First-principles data

Crystal & Symmetry & Functional & Result \\
\hline
InPdPt & #12 & r2SCAN & D(E_F) with spin-orbit interaction 0.31 per eV per atom \\
AgBr₃Rb₄ & #65 & r2SCAN+rVV10 & E_hull 83 meV atom⁻¹; atomization energy per atom 2.77 eV per atom; density ρ 3.47 g/cc \\
IrNiYb & #74 & r2SCAN & shortest Ni–Ni distance 2.51 Å; Ni–Ir nearest-neighbor distance 2.57 Å; Yb–Ir nearest-neighbor distance 2.98 Å \\
CoNbO₇Sr₃ & #110 & r2SCAN+U & principal EFG component V_zz at the Co site 9.10 ×10²¹ V/m²; asymmetry parameter of the electric field gradient at Co 0.24; magnitude of e²qQ/h at the Co site 92.4 MHz; highest zero-field quadrupole resonance frequency of the Co nuclei 19.7 MHz; principal EFG component V_zz at the Nb site -7.21 ×10²¹ V/m²; asymmetry parameter of the electric field gradient at Nb 0.01 \\
Cl₆GeK₂Sr & #146 & r2SCAN+rVV10 & E_hull 76 meV atom⁻¹; atomization energy per atom 3.61 eV per atom; density ρ 2.50 g/cc \\
Ag₃Ga₅In₂ & #15 & r2SCAN & density of states at the Fermi energy 0.33 per eV per atom \\
CuLaSe₃Sr & #62 & r2SCAN+rVV10 & conduction-band effective mass 0.69 mₑ \\
AuCa₂Sb & #38 & r2SCAN+rVV10 & ρλ along the worst axis 132 ×10⁻¹⁶ Ω m² \\